DFT results

With r2SCAN+rVV10, we obtain for RuO4 on amorphous Al2O3 with 7.2 OH/nm² (adsorbed without dissociation, 0.90/nm²) (remark: not checked against measurements; one small patch, and a learned potential made the glass; the surface is metastable, as it has a lower form) an energy of adsorption, negative when adsorption is favorable of -0.91 eV.
Calculations on HCOOH on Si(111) terminated by one H atom per surface Si atom (adsorbed without dissociation, 0.87/nm²) with RPBE-D3//r2SCAN+rVV10 (remark: not checked against measurements) yield an energy of adsorption, negative when adsorption is favorable of -0.17 eV.
With ωB97M-V//r2SCAN+rVV10, we obtain for octafluorocyclobutane adsorbed on α-cristobalite SiO2(101) with 4.9 single silanols per nm² (adsorbed without dissociation, 0.61/nm²) (remark: the same calculation in r2SCAN+rVV10 missed its lab check) an energy of adsorption, negative when adsorption is favorable of -0.44 eV.
Calculations on adsorbed CH3OH on Ir(111) with r2SCAN+rVV10//rev-vdW-DF2 (remark: the same calculation in rev-vdW-DF2 missed its lab check) yield an E_ad (negative = bound) of -0.90 eV and an energy of formation from CH4(g), H2O(g) and H2(g) of 0.38 eV.
Calculations on BCl3 on clean monoclinic HfO2(001) (adsorbed without dissociation, 0.95/nm²) with HSE06-D3//r2SCAN+rVV10 (remark: not checked against measurements; the surface is metastable, as it has a lower form; at best metastable, as a reacted form is lower in r2SCAN+rVV10; a bond of the surface opens) yield an energy of adsorption, negative when adsorption is favorable of -3.15 eV.
Calculations on adsorbed N2O on Ru(0001) with RPBE//rev-vdW-DF2 (remark: the same calculation in rev-vdW-DF2 missed its lab check; some starts fell apart, so it may be short-lived) yield an E_ad (negative = bound) of -0.20 eV and an energy of formation from NH3(g), H2O(g) and H2(g) of 4.16 eV.
Calculations on PhEt adsorbed on Mo(321) (PhEt: ethylbenzene) with r2SCAN+rVV10//rev-vdW-DF2 (remark: the same calculation in rev-vdW-DF2 missed its lab check) yield an E_ad (negative = bound) of -3.01 eV and an energy of formation from CH4(g) and H2(g) of 5.57 eV.
With RPA@PBEsol//r2SCAN+rVV10, we obtain for EtOH adsorbed on bare TiN(100) (adsorbed without dissociation, 0.86/nm²) (remark: not checked against measurements) an energy of adsorption, negative when adsorption is favorable of -0.71 eV.
With rev-vdW-DF2//r2SCAN+rVV10, we obtain for acetylacetone (enol) adsorbed on hydroxylated bixbyite Y2O3(111), with 3.1 bridging OH per nm² (coverage 0.52 per nm², intact) (remark: not checked against measurements; at best metastable, as a reacted form is lower in r2SCAN+rVV10) an energy of adsorption, negative when adsorption is favorable of -1.26 eV.
Calculations on adsorbed CH3CHO on Rh(111) with RPBE//rev-vdW-DF2 (remark: the same calculation in rev-vdW-DF2 missed its lab check; some starts fell apart, so it may be short-lived) yield an E_ad (negative = bound) of 0.02 eV and an energy of formation from CH4(g), H2O(g) and H2(g) of 2.72 eV.
Calculations on SiMe2(NMe2)2 adsorbed on a free sheet of graphene (adsorbed without dissociation, 0.77/nm²) with rev-vdW-DF2//r2SCAN+rVV10 (remark: not checked against measurements) yield an energy of adsorption, negative when adsorption is favorable of -0.50 eV.
With RPBE-D3//r2SCAN+rVV10, we obtain for CF2 on amorphous InGaZnO4 with 6.9 OH/nm² (adsorbed without dissociation, 0.86/nm²) (remark: not checked against measurements; one small patch, and a learned potential made the glass; the surface is metastable, as it has a lower form; a bond of the surface opens) an energy of adsorption, negative when adsorption is favorable of -2.24 eV.
Calculations on aniline adsorbed on bare β-Si3N4(0001) (coverage 0.67 per nm², intact) with HSE06-D3//r2SCAN+rVV10 (remark: not checked against measurements; the surface is metastable, as it has a lower form) yield an energy of adsorption, negative when adsorption is favorable of -4.73 eV.
Calculations on CH3N(CH3)CH2C(CH3)O(ads) on NiSi(111) with Ni/Si termination with RPBE//rev-vdW-DF2 (remark: the same calculation in rev-vdW-DF2 missed its lab check) yield an E_ad (negative = bound) of -0.98 eV and a ΔE_form (ref. CH4(g), H2O(g), NH3(g), H2(g)) of 5.39 eV.
Calculations on AlMeCl2 adsorbed on bare monoclinic ZrO2(-111) (coverage 0.75 per nm², intact) with ωB97M-V//r2SCAN+rVV10 (remark: not checked against measurements; counts from the monomer, though the vapour can be largely dimers) yield an energy of adsorption, negative when adsorption is favorable of -3.43 eV.